At the PET-OMAD-S (machine-learned potential) level, P(S) in tetragonal PbS2 [#140] (sublattice concentration 1/16) shows a ΔE_sub of 0.70 eV.
At the PBE level, Cd substituting for Bi (3-fold site) in Bi2InGaO6 [R3] (1 in 6) shows a ΔE_sub of 0.51 eV.
According to PET-OMat-S (machine-learned potential), As(Te) (site 8 of 8) in monoclinic W3MoTe8 [#6] (sublattice concentration 1/16) (remark: doubtful: it includes the strain energy of another functional's geometry) has a ΔE_sub of 0.56 eV.
At the MS2 level, B(N) in tetragonal CaN2 [#139] (sublattice concentration 1/16) (remark: doubtful: it includes the strain energy of another functional's geometry) shows a ΔE_sub of -0.20 eV.
At the rev-vdW-DF2 level, Ta substituting for Nb in AlB2-type NbB2 [P6/mmm] (under +1.2% of biaxial strain in the (0001) plane, 1 in 8) (remark: doubtful: it includes the strain energy of another functional's geometry) shows a ΔE_sub of 0.17 eV.
According to SevenNet-l3i5 (machine-learned potential), Al substituting for Hg in a sheet of HgSO4 (1 in 4) has a ΔE_sub of -5.97 eV.
At the r²SCAN level, As substituting for S in cinnabar (HgS) [P3221] (1 in 12) shows a ΔE_sub of 1.32 eV.
According to MACE-MPA-0 (machine-learned potential), Ga(Cd) (site 3 of 6) in trigonal Cd2SSe [#156] (sublattice concentration 1/18) has a ΔE_sub of 0.55 eV.
According to PBEsol, P(As) (site 3 of 3) in trigonal Ga2AsSb [#156] (sublattice concentration 1/9) (remark: doubtful) has a ΔE_sub of 0.00 eV.
At the PET-OMat-S (machine-learned potential) level, Co(Ni) in orthorhombic TiNiSi2 [#47] (sublattice concentration 1/8) shows a ΔE_sub of 0.12 eV.
At the MACE-MPA-0 (machine-learned potential) level, Li(Zn) in orthorhombic Ag6ZnSi [#25] (sublattice concentration 1/4) shows a ΔE_sub of -0.82 eV.
At the PBE level, Ga(Si) in rhombohedral ZrSiC2 [#160] (sublattice concentration 1/7) (remark: doubtful: it includes the strain energy of another functional's geometry) shows a ΔE_sub of 1.47 eV.
According to PBE, Zr substituting for Nb in WC-type NbN [P-6m2] (1 in 18) (remark: doubtful: it includes the strain energy of another functional's geometry) has a ΔE_sub of -0.30 eV.
At the PET-MAD-S 1.6 (machine-learned potential) level, Mo substituting for Hf (next to 3 C and 3 N) in Hf2CN [R-3m] (under -0.5% of biaxial strain in the (0001) plane ({111} on the underlying cubic axes), 1 in 16) shows a ΔE_sub of 2.52 eV.
At the r²SCAN level, Zn(Si) in monoclinic CaGeSi [#8] (sublattice concentration 1/12) (remark: doubtful: it includes the strain energy of another functional's geometry) shows a ΔE_sub of 0.54 eV.
According to PBEsol, B substituting for C (site 5 of 5) in TaSi4C5 [P3m1] (1 in 20) has a ΔE_sub of 0.88 eV.